DFT results

compound & case & functional & remark & average linear lattice expansion if the cell were free to relax [%] & Δc/c upon cell relaxation [%] & strain normal to the c axis if the cell were allowed to relax [%] & doping-induced linear strain coefficient β (ε = βN) [Å3] & calculated bandgap variation arising from impurity-induced lattice strain alone [eV] \\
\hline
zirconium-doped GeO$_{2}$ in the rutile (P42/mnm) structure (Zr on 6.25% of Ge sites, 2.2×10²¹ Zr atoms per cm³) & periodically doped with neutral impurities, r2SCAN cell parameters from before doping & DFT (r2SCAN) & not checked against measurements & 0.823 & 0.968 & 0.750 & 3.68 & -0.349 \\